Q: What does r2SCAN with HSE06 band edges give for a crystalline HfN electrode on ZrO2, with 4.5 interfacial O atoms per nm² (remark: a learned potential made the glass; doubtful)?
A: The EF − Ev at the interface is 4.172 eV.